hydroxylated monoclinic ZrO2(-111) surface bearing 4.5 bridging OH/nm², after 3.0 OH/nm² were substituted by Br, surface area of 1.33 nm² per cell by r²SCAN+rVV10 (remark: from a provisional projection) => mean ICOHP per Br-Zr bond, added Br with 2 Zr neighbors -2.32 eV, mean bromine–zirconium bond order (ICOBI) for added bromine bound to 2 Zr 0.42
interstitial O in amorphous Ga-Zn oxide (Ga:Zn = 1:1), charge -1, with O bonded to Ga at 1.96 Å, Zn at 1.99 Å, Zn at 2.21 Å, Zn at 2.24 Å by r²SCAN (remark: a learned potential made the glass) => Bader charge on that O atom -1.09 e
isolated system of one neutral silicon atom and one neutral rhodium atom, zero of energy at infinitely separated atoms, lowest electronic state obtained by scalar-relativistic LDA (remark: not checked against measurements) => interaction energy at a separation of 0.5 Å 1170.9 eV, interaction energy at a separation of 0.6 Å 666.3 eV, interaction energy at a separation of 0.7 Å 402.4 eV, interaction energy at a separation of 0.8 Å 249.9 eV, interaction energy at a separation of 0.9 Å 154.8 eV, interaction energy at a separation of 1 Å 93.15 eV
4H-SiC (space group P6_3mc), nitrogen interstitial, 4H polytype, charge +1, C1 but nearly Cs symmetry, atom: the defect's N, with 1 C and 2 Si as neighbours by r²SCAN => largest principal self-force constant with all other atoms frozen 57.3 eV/Å², on-site IFC (intermediate axis, other atoms fixed) 30.3 eV/Å², on-site force constant along the softest direction (all other atoms fixed) 4.74 eV/Å²
N2H4 adsorbed on N-terminated ε-TaN(10-11) by detailed balance with unit sticking on rev-vdW-DF2 (remark: this method missed its lab check on binding energies) => base-10 logarithm of the desorption rate constant in s⁻¹ at 200 °C -3.4, base-10 logarithm of the desorption rate constant in s⁻¹ at 300 °C 0.2, base-10 logarithm of the desorption rate constant in s⁻¹ at 400 °C 2.7
(100) HfF4 surface, reaction Hf(NMe2)3* + F* + HNMe2(g) → Hf(NMe2)4* + HF(g) at a top Hf atom (originally bonded to 6 F), surface area of 1.52 nm² per cell by HSE06-D3(BJ)//r²SCAN+rVV10 (remark: not checked against measurements; a state may be metastable) => energy of reaction for ligand uptake 0.63 eV
oxygen-deficient La-doped rutile TiO2 (2 Ti-site La and 1 O vacancy in 8 f.u.), lowest-energy site configuration examined, film of (001) orientation biaxially strained to +2%, P1 space group, axes as in ideal rutile with b ≥ a, single domain at 0 K with the cell held fixed by r²SCAN+rVV10 with PBEsol's Born charges and ε∞ (remark: this method missed its lab check; the rutile cell is partly reconstructed; undoped rutile TiO2 comes out much too soft) => minimum principal static relative permittivity 13.1, principal static dielectric constant ε_2 (ε_1 ≤ ε_2 ≤ ε_3) 29.8, largest eigenvalue of the static dielectric tensor 45.6
the reaction Ru(CH2CHCHCH2)(PhEt)* → Ru(CH2CHCHCH2)* + PhEt* on Ru(0001) precovered with 7.5 H per nm², 1.59 nm² cell, PhEt: ethylbenzene by RPBE//rev-vdW-DF2 (remark: the barrier may be far too high, as the path may not begin at the reactant's lowest pose) => energy barrier for the surface reaction from the adsorbed initial state 0.56 eV, apparent activation energy relative to the gas-phase reactant 0.32 eV, ΔΔE_TS (covered − clean, each vs. gas phase) 0.64 eV
intermediate (INT) along the aqueous-phase pathway for Mo–O bond breaking by F⁻ in the MoO2(OH)-OMoO2OH cluster model of MoO3, 3 further explicit waters, etchant at 1 mol/L, a path on which the metal first binds the new group; at this point: with the bond whole and a new group other than water on the metal by ωB97M-V/SMD//B3LYP-D4 => Wiberg bond order between the central Mo and the leaving O 0.75, charge of the central Mo in Knizia's intrinsic atomic orbital scheme 1.97 e, leaving O atom charge (IAO) -0.85 e, Wiberg bond order of the new Mo–F bond 0.58
OH-containing amorphous SiO2 (OH/Si molar ratio 1/6, cell composition Si36O75H6), reaction Si-O + H2 → Si-H + H-O of one molecule with one Si-O bond, one scissile bond of 1.63 Å selected for a low-lying transition state, with 4 O around the target Si and 2 Si around the leaving O, whose other bond is at 138° to it by r²SCAN+rVV10 (remark: this method missed its lab check on reaction energies; the glass is a bond-switching model) => ΔG_rxn (25 °C, each gas at 1 bar) 1.37 eV, ΔG_rxn (400 °C, each gas at 1 bar) 1.84 eV, ΔG_rxn (900 °C, each gas at 1 bar) 2.47 eV
monoclinic HfO2 (space group P21/c), Rh on Hf's site, net spin 1 μB at charge -2 and 0 μB at charge -3, in a metastable form at charge -2 by r²SCAN + one-dimensional multiphonon theory with HSE06 coupling (remark: depends on where the coupling is taken; such values missed their lab check badly, and real capture can be far faster) => electron capture cross section by direct multiphonon emission at 300 K for the defect in charge state -2 1.9e-22 cm²
α-cristobalite SiO2(101) surface with a single-silanol density of 4.9 nm⁻², reaction O-SiMe3* + NH2 → O-SiMe2(CH2)* + NH3 (hydrogen abstraction by a radical; following O-H* + SiMe3(NMe2) → O-SiMe3* + HNMe2; the grafted Si is bonded to one O of the surface), A = 1.63 nm² per surface cell by HSE06-D3(BJ)//r²SCAN+rVV10 (remark: not checked against measurements) => adsorption energy prior to reaction, negative for binding -0.46 eV, reaction energy after desorption of the gaseous product, relative to the separated reactants -0.34 eV, reaction energy from separated reactants to adsorbed products, before desorption -0.49 eV, energy of desorption of the gaseous product 0.15 eV
Si(110) with adsorbed H covering the rest of the surface, band of the umbrella of GeH3 bonded to Si (one mode per cell) at the reacting site after the step GeH4(g) → GeH3* + H* (at two bonded surface atoms (bare Si and bare Si)), in-plane cell area of 1.3 nm² by rev-vdW-DF2 (remark: not checked against measurements; the product may have lower forms) => IR intensity per cell with the field normal to the surface 77 km/mol
Zn3N2 (space group Ia-3) by rev-vdW-DF2 (remark: not checked against measurements) => harmonic formation enthalpy at 298 K relative to solid Zn and gaseous N2 at 1 bar 0.030 eV atom⁻¹
aqueous half-reaction [Fe(OH)(H2O)5]²⁺ + H⁺ + e⁻ ⇌ [Fe(H2O)6]²⁺ by r²SCAN-D4/SMD//B3LYP-D4 with 12 explicit outer waters (remark: the method's mean absolute error on like measurements is 0.30 V) => standard reduction potential vs. SHE 0.34 V
AlCl3 adsorbed on Ge(100)-(2×1), with one Cl on each dimer atom, coverage 0.78 per nm², intact by RPA+rSE@PBEsol//r²SCAN+rVV10 (remark: not checked against measurements; counts from the monomer, though the vapour can be largely dimers) => electronic adsorption energy ΔE_ads, exothermic negative -1.00 eV
low-density amorphous InGaZnO4 (5.24 g/cm³), O atom (bonded to 1 Ga and 2 Zn; 3.04 Å from the defect) at interstitial H (charge -1; as H on metal; nearest metals Zn at 1.6 Å, Zn at 1.7 Å, Ga at 3.0 Å, In at 3.1 Å and Zn at 3.1 Å) by r²SCAN (remark: such values missed their lab check; a learned potential made the glass; usually not the lowest form at this charge; includes a lasting rearrangement of the glass; the sign means little, as η is near 1) => ¹⁷O C_Q 4.62 MHz, η_Q 0.92
a Si dangling bond (backed by two Si and one O) near the interface of HfSiO4 on Si(001), 0.6 Å into the Si from interface 2, the lower (001) face of Si against HfSiO4, total charge +1, reaction: Si-H + H on an anion → bare Si + H2 by HSE06 (remark: one path at one site in one model; this method missed its lab check) => relative energy of the transition state (zero: isolated neutral dangling bond + gaseous H2 + hole at the top of the Si valence band) -0.15 eV, E_final − [E(isolated DB⁰) + E(H2, gas) + E(h⁺ at Si VBM)] -0.26 eV
an isolated pair of neutral I and Xe atoms, lowest electronic state found, head-on collision, by centre-of-mass energy by scalar-relativistic PBE0 (remark: not checked against measurements) => minimum interatomic separation R_min in a collision at 1000 eV 0.753 Å, minimum interatomic separation R_min in a collision at 3000 eV 0.538 Å
γ-TiAl(110) slab with one O-for-Al substitution 5.5 Å from its Al-terminated surface, (hkl) based on the 4-atom cell, O displaced from the site after relaxation by rev-vdW-DF2 => z(O) − z(top atoms of clean surface) -5.52 Å, distance of O from the ideal lattice position 2.21 Å, minimum O–Al interatomic distance 1.95 Å, minimum O–Ti interatomic distance 2.04 Å, Bader charge on O -1.53 e, largest shift in a host atom's position 0.10 Å
isolated system of one neutral calcium atom and one neutral indium atom, CM-frame energies, classical scattering off the repulsive wall of the lowest electronic state found by scalar-relativistic Hartree-Fock (remark: not checked against measurements) => momentum-transport cross section for collisions at 100 eV 4.68 Å², momentum-transport cross section for collisions at 300 eV 2.70 Å², momentum-transport cross section for collisions at 1000 eV 1.41 Å², momentum-transport cross section for collisions at 3000 eV 0.702 Å²
monoclinic Hf0.5Zr0.5O2, space group P21/c, with Si substituted on 6.25% of the cation sublattice, fully relaxed Hf15Zr15Si2O64 supercell, one special quasi-random structure by r²SCAN => orientationally averaged static dielectric constant, clamped cell 18.2, minimum principal static dielectric constant (clamped, constant strain) 15.6, middle principal static relative permittivity at fixed strain 18.5, highest principal static relative permittivity at constant strain 20.6
an N vacancy near the interface of Al2O3 on GaN(0001), 4.1 Å into the GaN from interface 1, the Ga face, (0001), of GaN against Al2O3, at a site bonded to 4 Ga by HSE06 (remark: one site in one model; a metastable level; this method missed its lab check) => vertical charge transition level above the GaN VBM (charge +3 → +2) 1.49 eV, E_rel (q: +3 → +2, after the vertical transition) 0.97 eV, vertical charge transition level above the GaN VBM (charge +2 → +3) -0.39 eV, E_rel (q: +2 → +3, after the vertical transition) 0.92 eV, ΔQ (+3/+2) 4.0 amu^½ Å
isolated system of one neutral chlorine atom and one neutral ruthenium atom, zero of energy at infinitely separated atoms, lowest electronic state obtained by scalar-relativistic r²SCAN (remark: not checked against measurements) => interaction energy at a separation of 0.6 Å 779.1 eV, interaction energy at a separation of 0.7 Å 473.1 eV, interaction energy at a separation of 0.8 Å 290.0 eV, interaction energy at a separation of 0.9 Å 174.2 eV, interaction energy at a separation of 1 Å 105.6 eV, interaction energy at a separation of 1.1 Å 64.79 eV